[r²SCAN] Cu2Al4Te7 (C2, #5): magnetization M = 0.00 μB/atom
[r2SCAN+rVV10] Na2SnP2 (Pnma): density = 3.24 g/cm^3, ΔE vs. competing phases = 78 meV per atom, atomisation energy per atom = 2.93 eV/atom
[r2SCAN+rVV10] ThPt5 (P6/mmm, #191), (11-21)-oriented surface: E_surf = 2.03 J/m2
[VASP (PBEsol with hybrid band edges)] beryllium-doped GaAs with a dopant concentration of 10^20.55 cm⁻³, annealed at 550 °C after growth at 950 °C, an anion share of 0.4 and a hydrogen partial pressure of 10^−1 bar: log₁₀ of the hole density in cm⁻³ = 20.19, acceptor depth = 0.0202 eV, dopant supersaturation = 0.103 eV
[r²SCAN] Ag3RhCl6 (P21/c): magnetization M = 0.00 μB/atom
[PET-MAD, by classical dynamics] Na3YCl6 (Fddd, #70), element: Na, temperature: 600, vacancies: 2: base-10 logarithm of the sodium tracer diffusivity D* (or its upper bound) at 600 K and 2% vacancies on the Na sublattice, by MD using a universal MLIP = -5.23 cm²/s, log₁₀ of the MD-simulated 600 K Na ionic conductivity σ (Na vacancy fraction 2%, universal MLIP, may be an upper limit) = -0.39 S/cm, Na diffusion activation energy Ea (2% of Na sites vacant, MD with a universal MLIP) = 0.34 eV
[VASP (PBE+U)] Mg point defect in the Al14Ga22N36 host: defect energy level relative to the valence band maximum = 0.4326 eV, decimal logarithm of the coefficient of hole capture = -4.69 cm³/s, PL energy = 3.22 eV, radiative capture coefficient Cn = 0.592 10⁻¹³ cm³/s
[r2SCAN+rVV10] RhTeCl (Pmmn): density = 6.33 g/cm^3, ΔE vs. competing phases = 56 meV per atom, atomisation energy per atom = 3.86 eV/atom, total DOS at the Fermi energy = 0.20 per eV per atom